Calculated properties

[r2SCAN] tetragonal SrSnP (space group #129), (100) face, 6.5 Å thick layer: density of states N(E) averaged over approximately EF ± 0.2 eV = 0.241 states/eV per atom
[PBEsol] orthorhombic TiVO4 (space group #65), (010) face, 6.6 Å thick layer: density of states N(E) averaged over approximately EF ± 0.2 eV = 0.253 states/eV per atom, spin polarisation of the electronic states near the Fermi level = 99.61 %, largest on-site spin moment = 0.972 μ_B
[PBE] BiAs, (100) film, about 11 Å thick: density of states N(E) averaged over approximately EF ± 0.2 eV = 0.138 states/eV per atom
[optB88-vdW] 1T-Nb2CS2, free-standing 2D crystal, thickness 1 layer (remark: doubtful: the k-mesh, or the interpolation on it, may be too coarse): density of states N(E) averaged over approximately EF ± 0.2 eV = 0.249 states/eV per atom
[LDA] tetragonal IrPt4 (space group #87), (001) face, 5.9 Å thick layer: density of states N(E) averaged over approximately EF ± 0.2 eV = 1.877 states/eV per atom
[PBEsol] trigonal In2GaSb3 (space group #156) (remark: doubtful): density of states N(E) averaged over approximately EF ± 0.2 eV = 0.030 states/eV per atom
[PBEsol] orthorhombic CoNi2Al3 (space group #65), (100) face, 4.0 Å thick layer: density of states N(E) averaged over approximately EF ± 0.2 eV = 0.793 states/eV per atom
[PBEsol] CuZnSn (space group Fmmm), (110) surface, 6.8 Å film: density of states N(E) averaged over approximately EF ± 0.2 eV = 0.255 states/eV per atom
[PBE+D3(BJ)] monoclinic ReWS4 (space group #6): density of states N(E) averaged over approximately EF ± 0.2 eV = 0.450 states/eV per atom
[PBE] Ta2NbCN2 (space group Amm2), (010) surface, 18.5 Å film: density of states N(E) averaged over approximately EF ± 0.2 eV = 0.368 states/eV per atom
[PBE] monoclinic WGeSn (space group #12), (100) face, 17.3 Å thick layer: density of states N(E) averaged over approximately EF ± 0.2 eV = 0.572 states/eV per atom
[r2SCAN] trigonal HfZrNbN3 (space group #156): density of states N(E) averaged over approximately EF ± 0.2 eV = 0.331 states/eV per atom
[PBEsol] pyrite-type PdSe2, (001) face, 9.4 Å thick layer: density of states N(E) averaged over approximately EF ± 0.2 eV = 0.414 states/eV per atom
[r2SCAN] Pd2GeSi (space group Pmc21), (010) surface, 6.3 Å film (remark: doubtful): density of states N(E) averaged over approximately EF ± 0.2 eV = 0.310 states/eV per atom
[r2SCAN] orthorhombic TiTaGe2Si2 (space group #22): density of states N(E) averaged over approximately EF ± 0.2 eV = 0.274 states/eV per atom
[PW91] monoclinic ZrTiSi2 (space group #11), (010) face, 7.4 Å thick layer: density of states N(E) averaged over approximately EF ± 0.2 eV = 0.587 states/eV per atom